First-principles data

Within r2SCAN, KLuC2O6 (#15) is found to have an electron density of states mass of 1.4 m_e, an effective density of conduction states at 300 K of 4.2e+19 per cm³, a distance to the next conduction band of 0.24 eV, a hole mass of 3.4 m_e, a hole density of states mass of 7.1 m_e and an effective density of valence states at 300 K of 4.7e+20 per cm³.
Within r2SCAN, BiTeO4F (#12) is found to have an electron density of states mass of 1.8 m_e, an effective density of conduction states at 300 K of 6.1e+19 per cm³, a distance to the next conduction band of 0.19 eV, a hole mass of 1.1 m_e, a hole density of states mass of 3.3 m_e and an effective density of valence states at 300 K of 1.5e+20 per cm³.
Within r2SCAN, CuYSe2 (#1) is found to have an electron density of states mass of 0.68 m_e, an effective density of conduction states at 300 K of 1.4e+19 per cm³, a distance to the next conduction band of 0.57 eV, a hole mass of 0.63 m_e, a hole density of states mass of 0.77 m_e and an effective density of valence states at 300 K of 1.7e+19 per cm³.
Within r2SCAN, Ba5P3O12Cl (#176) is found to have an electron density of states mass of 0.84 m_e, an effective density of conduction states at 300 K of 1.9e+19 per cm³, a distance to the next conduction band of 0.18 eV, a hole mass of 11 m_e, a hole density of states mass of 12 m_e and an effective density of valence states at 300 K of 9.9e+20 per cm³.
Within r2SCAN+rVV10, C16H11N2OP (#2) is found to have an electron density of states mass of 6.0 m_e, an effective density of conduction states at 300 K of 3.7e+20 per cm³, a distance to the next conduction band of 0.10 eV, a hole mass of 6.5 m_e, a hole density of states mass of 9.2 m_e and an effective density of valence states at 300 K of 7e+20 per cm³.
Within r2SCAN+rVV10, C16H16O6 (#2) is found to have an electron density of states mass of 5.1 m_e, an effective density of conduction states at 300 K of 2.9e+20 per cm³, a distance to the next conduction band of 0.29 eV, a hole mass of 4.0 m_e, a hole density of states mass of 3.4 m_e and an effective density of valence states at 300 K of 1.6e+20 per cm³.
SrCaVP2O8 (#2) was studied in r2SCAN+U, where its electron density of states mass equals 0.70 m_e, its effective density of conduction states at 300 K equals 1.5e+19 per cm³, its distance to the next conduction band of its spin equals 0.27 eV, its hole density of states mass equals 30 m_e, its effective density of valence states at 300 K equals 4.1e+21 per cm³ and its distance to the next valence band of its spin equals 0.00 eV.
Within r2SCAN, Cu2YO4 (#15) is found to have an electron density of states mass of 1.6 m_e, an effective density of conduction states at 300 K of 4.9e+19 per cm³, a distance to the next conduction band of its spin of 0.49 eV, a hole mass of 5.2 m_e, a hole density of states mass of 7.5 m_e and an effective density of valence states at 300 K of 5.2e+20 per cm³.